Computed values

With r2SCAN0, we obtain for lanthanum yttrium sulfide (P2_1/m) a calculated widest gap in the density of states around EF of 2.661 eV and a calculated gap between the highest occupied and lowest unoccupied levels of 2.661 eV.

With GGA-PBEsol, we obtain for the (100) face of Mg5In (Amm2) (4.8 Å slab) (remark: doubtful) an electronic density of states near the Fermi level (within about 0.2 eV) of 0.668 states/eV per atom.

Calculations on an As_S center (site 2 of 7) in Hf2Nb2S7Te (Cm) (1/14 substitution) with vdW-DF2 yield an electronic density of states near the Fermi level (within about 0.4 eV) of 0.452 states/eV per atom.

Calculations on a Cd_Bi center in a sheet of Bi2Sb2S3Te3 (1/4 substitution) with GGA-PBEsol (remark: doubtful: the moment doesn't fit the electron count, so bands are partly filled on this k-mesh) yield a calculated widest gap in the density of states around EF of 0.673 eV and a calculated gap between the highest occupied and lowest unoccupied levels of 0.000 eV.

Calculations on a (100) film of YbCu2Si2 (about 8 Å thick, with Ag for the outermost Cu) with GGA-PBEsol yield a workfunction of 4.3 eV.

Calculations on a neutral V_In center (site 1 of 4) in In4Ga3AlP8 (Pm) (32 atoms/cell) with r2SCAN meta-GGA yield a mean outward NN displacement Δr around the defect of -0.136 Å and a greatest distance moved by any host atom of 0.304 Å.

Calculations on a vanadium dopant on a Sr site in tetragonal SrCuO2 (1/8 substitution) with HSEsol yield a total spin moment ms of the cell of 1 Bohr magnetons and a maximum local spin moment of 1.688 Bohr magnetons.

Calculations on a (010) slab of KLi2Sb (≈14-Å-thick layer with the outermost Li substituted by In, indices in the ordered crystal's lattice basis) with DFT-LDA yield an E_vac − E_VBM of 4.2 eV.

Calculations on Bi substituting for Ta in TaSi2 (P3112) (1 in 9) with r2SCAN meta-GGA yield a ΔE_sub of 6.8 eV.

In experiments on undoped ZnS (2H, P63mc), the band gap is 3.91 eV (2 K, gap at Gamma). Calculations on a Te_S center in wurtzite zinc sulphide (P6_3mc) (25% Te doping) with GW (G0W0@r2SCAN) yield a calculated widest gap in the density of states around EF of 1.427 eV and a calculated gap between the highest occupied and lowest unoccupied levels of 1.427 eV.

Calculations on a (001) slab of TaNb11 (roughly 15 Å in thickness, outermost Nb sites occupied by W) with HSE06 hybrid DFT yield a calculated band gap of 0.0 eV.

Calculations on the (010) face of Sc3Rh (Pnma) (4.2 Å slab) with r2SCAN meta-GGA yield a surface energy of 1.3 J/m2.

With r2SCAN meta-GGA, we obtain for the (11-20) face of RbMnVCl6 (P312) (12.6 Å slab) an E_vac − E_VBM of 6.3 eV.

As measured, Mg2SiO4 (Imma) has a formation enthalpy of -2142 kJ/mol (β, 298 K). With TPSS, we obtain for wadsleyite (magnesium orthosilicate) (remark: doubtful: it includes the strain energy of another functional's geometry) a formation energy from the elements of -2.9 eV/atom.

With HSE06 hybrid DFT, we obtain for the (100) face of Pd2SeS3 (P2_1) (17.3 Å slab) an EA of 4.3 eV.

Calculations on the (100) surface of BaMgGaSn2 (I-4m2) (7.0 Å film) with r2SCAN meta-GGA yield a surface energy of 0.6 J/m2.